Computed values

According to r²SCAN on r²SCAN+rVV10 geometries, a surface W atom (bonded to 10 W, and to Mo and Cl of the adsorbate; level with the adsorbate-free surface's top heavy atom; one of 2 alike) beside the adsorbed product of the step MoCl5 → MoCl4* + Cl* on clean W(110) (coverage 0.88 per nm²) (remark: the product may have lower forms) has a ground-state QTAIM charge of W of 0.20 e and a final-state Bader charge of W, including the core-hole charge of -0.39 e.